crystal; symmetry; system; functional; remark; result
Mg3Cd5; P3m1; -; DFT-PBEsol; -; V/N 21 Å3/atom
ordered AlP0.25As0.75; Amm2; -; DFT (LDA); -; V/N 22 Å3/atom
Fe3SO6; R3; at 10 GPa; DFT-PBEsol; -; V/N 10 Å3/atom
Cs4GaNbBr12; R-3m; on the lattice of Cs4InNbBr12; HSE06@PBE; -; calculated band-gap energy 1.9 eV
rhombohedral Bi; R-3m; -; DFT (LDA); -; "isotropically averaged Drude plasma energy 2.091 eV; ab-plane unscreened plasma frequency 2.264 eV"
SnSi5; P3m1; -; GFN1-xTB (tight binding); -; "c44 30.83 GPa; Hill-averaged Poisson ratio 0.289; empirical Vickers hardness estimate 5.630 GPa; longitudinal sound speed in the polycrystalline material 6.403 km/s; aggregate shear-wave velocity VS 3.488 km/s; Debye temperature ΘD from the average sound velocity 405.0 K"
ordered W0.8Mo0.2; R-3m; +2% biaxial strain in the (0001) plane, other dimensions held; rSCAN; -; density of electronic states g(E) within roughly 0.2 eV on either side of the Fermi level 0.422 states/eV per atom
FeCo9; P-6m2; at 3 GPa; DFT-PBE; -; "unit-cell edge length a 2.478 angstrom; c 20.20 angstrom; ρ_calc 9.067 g/cc; ⟨dNN⟩ 2.460 angstrom; shortest center-to-vertex distance in the Co coordination polyhedron 2.454 angstrom; first-shell Co bond distance (max.) 2.534 angstrom"
wurtzite CdTe; P6_3mc; -3% biaxial strain in the (0001) plane; DFT-PBE; -; lowest ω_opt(Γ) (< 0 if imaginary) 26.19 cm^-1
Ag2ZnPbS4; I-42m; -; DFT-PBE; -; formation energy per atom -0.3 eV atom⁻¹
Zr4CdAlC2; P-6m2; -1.5% biaxial strain in the (0001) plane; DFT-PBEsol; -; density of electronic states g(E) within roughly 0.2 eV on either side of the Fermi level 0.592 states/eV per atom
Ti2NbN3; P-3m1; +0.8% biaxial strain in the (0001) plane; DFT-PBEsol; -; "unit-cell edge length a 3.032 angstrom; c 7.384 angstrom; ρ_calc 6.515 g/cc; ⟨dNN⟩ 2.124 angstrom; shortest center-to-vertex distance in the N coordination polyhedron 2.107 angstrom; first-shell N bond distance (max.) 2.188 angstrom"
Pd3AgAuIn; P3m1; -; LDA (VWN); -; density of electronic states g(E) within roughly 0.2 eV on either side of the Fermi level 0.365 states/eV per atom
Th3Al2; P4/mbm; -1.5% biaxial strain in the (001) plane; DFT-PBEsol; -; V/N 26 Å3/atom
ZnGeCl6; -; sheet; CHGNet 0.3.0 (machine-learned potential); without LO-TO splitting; maximum zone-center phonon frequency (no LO-TO splitting) 293 cm^-1
ordered Sn0.125Si0.875; R3m; -; GFN1-xTB (tight binding); doubtful: the gap is so narrow that the bands may be crossed or inverted; calculated band-gap energy 0.1 eV
ordered Zr0.5Hf0.5O2; P2_1/c; -2.25% uniaxial strain along [001]; optB88-vdW; -; calculated band-gap energy 3.6 eV
PbCdTe2; R-3m; +1% biaxial strain in the (11-20) plane, other dimensions held; DFT-PBEsol; -; "density of electronic states g(E) within roughly 0.2 eV on either side of the Fermi level 0.130 states/eV per atom; energy relative to the unstrained structure 1.815 meV per atom; mean biaxial stress (tension positive) 1.077 GPa"
BiNb2SbS4; P-3m1; -; DFT-PBE; -; V/N 22 Å3/atom
ordered GaP0.5Sb0.5; P-4m2; -; revTPSS; doubtful: the gap is so narrow that the bands may be crossed or inverted; calculated min. direct gap 0.057 eV
ordered In0.5Ga0.5N; R3m; -; DFT-r2SCAN; -; V/N 14 Å3/atom
Sr2HfPbO6; Amm2; -; DFT-r2SCAN; -; mh* (harmonic average over directions) 0.795 mₑ
TaMoO4; P21/c; +2.25% shear strain between [001] and [010]; DFT-PBE; -; "⟨dNN⟩ 2.028 angstrom; shortest center-to-vertex distance in the Mo coordination polyhedron 2.084 angstrom; first-shell Mo bond distance (max.) 2.162 angstrom"
MgCuAsBr; P4/mmm; -; PET-OMat-S (machine-learned potential); -; "c11 45.11 GPa; c12 80.02 GPa; c13 32.26 GPa; c33 132.4 GPa; c44 20.82 GPa"